Compound; Space group; Case; Theory; Remark; Isotropic ⁵¹V hyperfine coupling constant [MHz]; Dipolar ⁵¹V hyperfine coupling T (A∥ = a_iso + 2T) [MHz]
4H-SiC; P63mc; P on C's site next to vanadium (V, which isn't a vacancy) on Si's site, 4H polytype, charge 0, spin 1, on the quasi-cubic site of C and the quasi-cubic site of Si, about C3v symmetry, nucleus: V with 4 C at 1.99 to 2.47 Å and 1 P at 2.28 Å, part of the defect and with the most spin; r2SCAN on HSE06 geometries; "transition-metal guests' couplings missed their lab check; the orbital term is left out, and may be large"; -29.1; 36.2